Computed values

Te3 Y5 (P63/mcm)
functional: r2SCAN+rVV10
elastic stiffness C11: 122 GPa
elastic stiffness C12: 57.3 GPa
elastic stiffness C13: 32.0 GPa
elastic stiffness C33: 138 GPa
elastic stiffness C44: 22.4 GPa

Po6 Sn5 (C2/m)
functional: r2SCAN+rVV10
E_f: -0.11 eV per atom

Mg3 Pt4 Ta1 (P4/mmm)
functional: r2SCAN meta-GGA
modulus of rigidity: 76.5 GPa
Young's modulus E: 197 GPa
Poisson ratio: 0.29
crystal density: 13.7 g/cm3
B: 155 GPa
elastic anisotropy (universal index): 0.59

Al2 Co1 Ti6 (P-62m)
functional: r2SCAN meta-GGA
3d-projected local density of states at the Fermi level per eV per titanium atom: 1.14
3d-projected local density of states at the Fermi level per eV per cobalt atom: 0.52
3p-projected local density of states at the Fermi level per eV per aluminum atom: 0.26